Mg4In14Sb17 (Imm2) | r2SCAN+rVV10 | calculated band gap 0.00 eV
cubic Ag2O (Pn-3m, cubic) | DFT (r2SCAN) | formation energy -0.15 eV/atom; vs measured: formation enthalpy = -30.5 kJ/mol, or -0.105 eV/atom (298 K)
CoGeS3 (I41/amd, tetragonal) | DFT (r2SCAN) | volume 22.1 Å³/atom
BeMgO2 (Pmn21, orthorhombic) | DFT (r2SCAN) | volume 8.2 Å³/atom